Simulation summary

| compound | case | functional | remark | median energy of its other sites above the most stable [eV] |
|---|---|---|---|---|
| added hydrogen atom in amorphous Ti35Al15N50 | mean over cells | r²SCAN on a learned potential's geometries | a learned potential made the glass; too high, as those sites weren't relaxed in DFT | 1.81 |
| added oxygen atom in amorphous Ta50N32O18 | mean over cells | r²SCAN on a learned potential's geometries | a learned potential made the glass; too high, as those sites weren't relaxed in DFT | 2.23 |
| an extra H atom in amorphous Ru50Ta50 | mean over cells | r²SCAN on a learned potential's geometries | a learned potential made the glass; too high, as those sites weren't relaxed in DFT | 0.55 |
| added boron atom in amorphous Ta2N | mean over cells | r²SCAN on a learned potential's geometries | a learned potential made the glass; too high, as those sites weren't relaxed in DFT | 2.65 |
| added nitrogen atom in amorphous Ti42Si8N50 | mean over cells | r²SCAN on a learned potential's geometries | a learned potential made the glass; too high, as those sites weren't relaxed in DFT | 4.16 |
| an extra F atom in amorphous Ta4N5 | mean over cells | r²SCAN on a learned potential's geometries | a learned potential made the glass; too high, as those sites weren't relaxed in DFT | 2.73 |
| added carbon atom in amorphous Ta2N | mean over cells | r²SCAN on a learned potential's geometries | a learned potential made the glass; too high, as those sites weren't relaxed in DFT | 2.72 |
| added fluorine atom in amorphous Ta2N | mean over cells | r²SCAN on a learned potential's geometries | a learned potential made the glass; too high, as those sites weren't relaxed in DFT | 2.68 |
| added oxygen atom in amorphous TiSi | mean over cells | r²SCAN on a learned potential's geometries | a learned potential made the glass; too high, as those sites weren't relaxed in DFT | 1.64 |